Computed values

Within hybrid DFT (HSE06), PbI2 (P4/nmm) is found to have a theoretical minimum direct band gap of 2.43 eV. Experimentally, PbI2 (P-3m1) has a band gap of 2.32 eV (298 K, direct).